Calculated properties

| compound | system | method | remark | result |
|---|---|---|---|---|
| iodine loss from adsorbed SiFI2 (SiFI2* → SiFI* + I*) on the Ni/Si-terminated NiSi(010) slab with bulk axes b < a < c | - | RPBE//rev-vdW-DF2 | not checked against measurements | ΔEr (each adsorbed species calculated separately) -0.89 eV |
| amorphous phase of GeO2 | reaction Ge-O + HCl → Ge-Cl + H-O of one molecule with one Ge-O bond, for one representative 1.74 Å Ge–O bond, attacked Ge coordinated by 4 O, leaving O by 2 Ge, Ge–O–Ge angle 126° | rev-vdW-DF2 on r2SCAN+rVV10 geometries | the same calculation in r2SCAN+rVV10 missed its lab check on reaction energies; a learned potential made the glass; the attacked bond doesn't fully break | energy of reaction from the separated gas molecule and glass, negative when energetically favored 0.62 eV |